First-principles data

Crystal	Case	Theory	Remark	Result
the reaction SiCl3CH2CHCH2* → SiCl2CH2CHCH2* + Cl* on Co/Si-terminated CoSi(100)	-	harmonic transition-state theory on rev-vdW-DF2	this method missed its lab check on barriers; DFT didn't follow the whole path	base-10 logarithm of the per-site reverse rate constant in s⁻¹ at 300 °C and unit coverages 0.2; log10 of the probability of reaction per surface impingement from the gas at 300 °C 0.0
SiO(a) → O(a) + Si(a) dissociation step on the Al-terminated Al3Ti(110) facet	-	harmonic transition-state theory on optB88-vdW//rev-vdW-DF2	the same calculation in rev-vdW-DF2 missed its lab check on barriers; no saddle, as the path falls straight to the products	base-10 logarithm of the per-site reverse rate constant in s⁻¹ at 300 °C and unit coverages 5.7; log10 of the probability of reaction per surface impingement from the gas at 300 °C 0.0
decomposition of adsorbed SiCl3N(C(CH3)(NCH3))(CH3) to adsorbed Me-amd and SiCl3 on Si-terminated IrSi(011) (lattice parameters b < a < c)	Me-amd: N,N'-dimethylacetamidinate	harmonic transition-state theory on RPBE//rev-vdW-DF2	only an estimate, as no saddle converged	base-10 logarithm of the per-site reverse rate constant in s⁻¹ at 300 °C and unit coverages -9.1; log10 of the probability of reaction per surface impingement from the gas at 300 °C -16.9
elementary step Si2H6(ad) → SiH3SiH2(ad) + H(ad) on acac-modified Ru(0001) (ligand density 1.9 nm⁻²)	1.59 nm² cell, acac: acetylacetonate	harmonic transition-state theory on RPBE//rev-vdW-DF2	an adsorbate has partly split; an adsorbed state may be short-lived	base-10 logarithm of the per-site reverse rate constant in s⁻¹ at 300 °C and unit coverages 10.8
SiH2Cl2* → SiH2Cl* + Cl* on Si-terminated C54-TiSi2(111) with 17.6 Ti/nm² preadsorbed	1.36 nm² cell	harmonic transition-state theory on rev-vdW-DF2	this method missed its lab check on clean surfaces' barriers; the program warned about an electronic state; an adsorbed state may be short-lived; no saddle, as the path falls straight to the products; may be too fast, as any rise to the separated fragments isn't counted; a reactant or product has no intact minimum; further bonds break past the saddle	base-10 logarithm of the per-site reverse rate constant in s⁻¹ at 300 °C and unit coverages -23.5
reaction Mo((CH3)3CN)* → Mo(CH3C(CH2)(CH3)N)* + H* on Mo(110)	-	harmonic transition-state theory on optB88-vdW//rev-vdW-DF2	the same calculation in rev-vdW-DF2 missed its lab check on barriers; the barrier may be too low, as DFT didn't follow the whole path	base-10 logarithm of the per-site reverse rate constant in s⁻¹ at 300 °C and unit coverages 4.8
the reaction NiCp(NO)* → Ni(cyclo[CCHCHCHCH])(NO)* + H* on Ni(111)	-	harmonic transition-state theory on optB88-vdW//rev-vdW-DF2	the same calculation in rev-vdW-DF2 missed its lab check on barriers; a ligand is bound by another atom than usual	base-10 logarithm of the per-site reverse rate constant in s⁻¹ at 300 °C and unit coverages 2.4
the reaction SiClN(C(CH3)(NCH(CH3)2))(CH(CH3)2)* → iPr-amd* + SiCl* on Ni/Si-terminated NiSi(111)	iPr-amd: N,N'-diisopropylacetamidinate	harmonic transition-state theory on optB88-vdW//rev-vdW-DF2	the same calculation in rev-vdW-DF2 missed its lab check on barriers	base-10 logarithm of the per-site reverse rate constant in s⁻¹ at 300 °C and unit coverages 0.1